DFT results

At the r²SCAN level, F substituting for O (site 1 of 4) in HfVSi$_2$O$_7$ (C2) (1 in 21) shows a total spin moment m$_s$ of the cell of 8 μ_B and a maximum local spin moment of 2.403 μ_B. At the rev-vdW-DF2 level, a neutral vacancy on the S sublattice (site 1 of 3) in NbW$_3$S$_6$Se$_2$ (P-6m2) (36-atom cell, from the pure elements) (remark: doubtful: it includes the strain energy of another functional's geometry) shows an E$_f$ of 3.74 eV. According to r²SCAN, Cd substituting for Ga (9-fold site) in CaAg$_6$Ga$_4$ (P-6m2) (1 in 12) has a substitution energy of 0.25 eV. According to r²SCAN, In$_2$GaP$_2$As (P-3m1) has an a-axis length of 3.831 Å and a unit-cell edge length c of 9.486 Å. According to r²SCAN, a neutral Y interstitial in YMo6Se8 (R-3) (30-atom cell, from the pure elements) has an E$_f$ of -0.90 eV. According to rev-vdW-DF2, the (110) surface of Nb2MoZn (P4/mmm) (4.6 Å film) has an electronic density of states near the Fermi level (within about 0.2 eV) of 1.461 states/eV per atom. At the r²SCAN level, Ta substituting for Ti in beta-Ti3Au (Pm-3n) (1 in 24) shows an a-axis length of 5.088 Å, a mean dopant–neighbour distance over the 14 closest atoms of 2.964 Å and a ΔV$_{atom}$/V$_{atom}$ of 0.266 %. According to GGA-PBEsol, a neutral Cs vacancy in CsZn2BO3Cl2 (R32) (36-atom cell) (remark: doubtful: the moment doesn't fit the electron count, so bands are partly filled on this k-mesh) has a total spin moment m$_s$ of the cell of 0.555 μ_B and a maximum local spin moment of 0.029 μ_B. At the TPSSh level, CsNaPbF$_6$ (P312) shows a calculated widest DOS gap near the Fermi level E$_F$ of 5.193 eV and a calculated highest occupied to lowest unoccupied eigenvalue gap of 5.193 eV. At the PET-MAD-S 1.6 (machine-learned potential) level, Hf$_2$Se$_3$ (P2$_1$/m) shows a formation energy per atom of -1.44 eV/atom. At the vdW-DF2 level, the (10-10) surface of Zr2Ni4InGa (P-3m1) (3.6 Å film) shows an electronic density of states near the Fermi level (within about 0.2 eV) of 1.149 states/eV per atom. At the GGA-PBEsol level, FeNiB (Pmma) shows an electronic density of states near the Fermi level (within about 0.4 eV) of 0.837 states/eV per atom, a spin polarization around the Fermi energy of -43.94 % and a maximum local spin moment of 1.999 μ_B. According to GGA-PBEsol, V$_5$Au (P2/m) (remark: doubtful: it relaxed to a cell whose proportions differ from the given one's by over 8%) has a volume per atom of 13.5 Å³ per atom. At the GGA-PBEsol level, NbCoPb (F-43m) shows an arithmetic mean of the Voigt and Reuss shear moduli of 66.71 GPa, an E$_{Hill}$ of 175.7 GPa, an elastic stiffness coefficient c$_{11}$ of 289.0 GPa, an elastic stiffness coefficient c$_{12}$ of 95.31 GPa, an elastic stiffness coefficient c$_{44}$ of 51.78 GPa and a ν$_{VRH}$ of 0.317. According to r²SCAN, AgInTeS (I2$_1$2$_1$2$_1$) has a mass density of 5.487 g/cm^3, an avg. NN distance r$_{NN}$ of 2.600 Å, an a-axis length of 6.082 Å, a unit-cell edge length b of 6.323 Å, a unit-cell edge length c of 12.03 Å and a Te–neighbour distance averaged over the 4 closest atoms of 2.794 Å. At the GGA-PBEsol level, the (010) face of FeAuSb$_4$ (P2$_1$/c) (9.6 Å film) shows a work function of 4.42 eV.